compound  space group  system  theory  result  experiment
Ca2CuO2Cl  R-3m  -  HSE06 hybrid DFT  computed smallest direct gap 4.327 eV  -
orthorhombic BaSn₂  Imma  -  r2SCAN meta-GGA  minimum optical phonon frequency ω_min at the Γ point (imaginary modes negative) 43.87 1/cm  -
monoclinic In₂GaAlP₃Bi  Cm  -  r2SCAN meta-GGA  computed smallest direct gap 0.201 eV  -
trigonal Cd₂HgZn₃S₆  P3m1  +2% biaxial strain in the (10-10) plane, other dimensions held  HSE06 hybrid DFT  computed smallest direct gap 1.709 eV  -
cubic TaIrCo₄  F-43m  -  PBEsol+SOC  net magnetic moment μ 0.92 Bohr magnetons per atom  -
tetragonal HfTa₂Mo₃C₆  P4/mmm  -  optPBE-vdW  volume per atom 11.1 Å^3/atom  -
orthorhombic Ta₃Au  Cmmm  -  HSEsol  computed Eg 0.00 eV  Ta3Au (A15, Pm-3n): band gap = 0 eV (a metal, no gap)
orthorhombic Pb₃CdTe₄  Cmmm  -  PET-MAD-S 1.6 (machine-learned potential)  G_VRH 19.34 GPa; E_VRH 50.00 GPa; polycrystalline Poisson's ratio ν (Hill average) 0.293; polycrystalline longitudinal elastic wave velocity vl 2.919 km/s; polycrystalline transverse sound velocity 1.580 km/s; Debye temperature ΘD from the average sound velocity 163.1 K  -